Simulation summary

compound & case & method & remark & E$_{sol}$ (most stable site, per atom, vs. H$_{2}$ gas) [eV] \\
\hline
one hydrogen atom introduced into the amorphous Ta$_{50}$Si$_{20}$N$_{30}$ structure & most favorable site in a single supercell, 1.91, 1.97, 2.00 and 2.05 Å from nearby Ta atoms, zero-point energy not included & RPBE on rescaled r²SCAN geometries & not checked against measurements; a learned potential made the glass & 0.04 \\